Computed values

At the DFT-r2SCAN level, the C11b MoSi2 (112)[1-10] symmetric tilt GB with Si on Mo sites (boundary loaded with 1.22 solute atoms per nm²) (remark: not checked against measurements) shows a segregation energy from the same sort of site in bulk MoSi2 (negative if bound) (most stable site) of -2.81 eV.